Calculated properties

cubic La2O3 in Ia-3, N_O | DD-RSH-CAM (remark: this charge state isn't settled) | nearest-neighbour N–La distance, charge state 0 2.48 Å | nitrogen displacement from the lattice site in the 0 charge state 0.07 Å | nearest-neighbour N–La distance, charge state -1 2.37 Å | nitrogen displacement from the lattice site in the -1 charge state 0.02 Å